Simulation summary

r2SCAN+rVV10 predicts that a W interstitial in monoclinic arsenic triselenide (space group #14) (remark: the spin is unsure; a lower state may be missing) has a local moment on the W atom (charge +1, in its PAW sphere) of 0.43 μB. r2SCAN predicts that W on Ga's site in alpha-Ga2O3 (space group R-3c) (remark: the spin is unsure) has a local moment on the W atom (charge 0, in its PAW sphere) of 2.53 μB.